Computed values

ε-FeSi, (001) surface plane, 8.8 Å film / DFT-PBEsol (remark: doubtful) / work function: 4.7 eV